tetragonal KSr2Hf2TiON5 [No. 129] by r2SCAN → mean atomic volume 16 Å³ per atom
trigonal Zn4Re2Te5O26 [No. 147] by r2SCAN+rVV10 → mean atomic volume 12 Å³ per atom
orthorhombic Co3PtN [No. 63] by r2SCAN → mean atomic volume 11 Å³ per atom
tetragonal Li2Mg22N7F25 [No. 123] by r2SCAN → mean atomic volume 11 Å³ per atom
tetragonal Zn3MoS4 [No. 111] by HSE06 → mean atomic volume 21 Å³ per atom
tetragonal BaNi5Ga3 [No. 127] by r2SCAN → mean atomic volume 16 Å³ per atom
monoclinic NaTh2(AsO4)3 [No. 9] by r2SCAN → mean atomic volume 14 Å³ per atom
cubic Fe2RuIr [No. 225] by r2SCAN → mean atomic volume 13 Å³ per atom
ScW2AlB4 [P63/mmc] by r2SCAN → mean atomic volume 11 Å³ per atom
trigonal Pd2S [No. 164] by r2SCAN → mean atomic volume 16 Å³ per atom
triclinic SbAs7O20 [No. 1] by r2SCAN+rVV10 → mean atomic volume 13 Å³ per atom
Ba16CuAl6NbSb8S40 [P1] by HSEsol → mean atomic volume 26 Å³ per atom
cubic Cs2Ge2O3 [No. 199] by r2SCAN+rVV10 → mean atomic volume 22 Å³ per atom
rhombohedral CaPuO4 [No. 166] by PBEsol → mean atomic volume 12 Å³ per atom
rhombohedral Sr2PtGeO6 [No. 148] by r2SCAN → mean atomic volume 12 Å³ per atom
cubic Nb6V2O7 [No. 225] by r2SCAN → mean atomic volume 11 Å³ per atom